Computed values

When Mn single atom on a free-standing 1H-MoSe2 monolayer with a single O-for-Se substitution in the top Se layer (where it lands from above, in a periodic sheet of 81 atoms) is calculated with HSE06+rVV10 on r2SCAN+rVV10 geometries, the E_HOMO vs. vacuum level on the side with the atom is -4.53 eV and the LUMO energy relative to the vacuum level on the atom's side is -3.85 eV.